Calculated properties

r2SCAN+rVV10 gives the band of the antisymmetric deformation of CH3 bonded to C (mixed with the scissor of CH2 bonded to C and N; 4 modes per cell) at the reacting site after the step O-H* + SiMe3(NEt2) → O-SiMe2(NEt2)* + CH4 on (101)-oriented alpha-cristobalite SiO2 with 4.9 Q3 Si-OH surface sites per nm² (simulation cell of 1.6 nm²) (remark: such values missed their lab check in r2SCAN+rVV10; the product may have lower forms) a harmonic wavenumber of the band's lowest mode of 1473 cm-1, a harmonic wavenumber of the band's highest mode of 1487 cm-1, a harmonic wavenumber (as seen by a field normal to the surface) of 1476 cm-1 and a harmonic wavenumber (as seen by a field parallel to the surface) of 1481 cm-1.
r2SCAN+rVV10 predicts that the band of the Si-N stretch of NH2 bonded to Si (2 modes per cell) at the reacting site before the step N-H* + SiMe2(NMe2)2 → N-SiMe2(NMe2)* + HNMe2 on β-Si3N4(0001) with 6.0 NH2/nm² and 6.0 NH/nm² (simulation cell of 1.5 nm²) (remark: such values missed their lab check in r2SCAN+rVV10) has a harmonic wavenumber of the band's lowest mode of 834 cm-1, a harmonic wavenumber of the band's highest mode of 842 cm-1, a harmonic wavenumber (as seen by a field normal to the surface) of 842 cm-1 and a harmonic wavenumber (as seen by a field parallel to the surface) of 835 cm-1.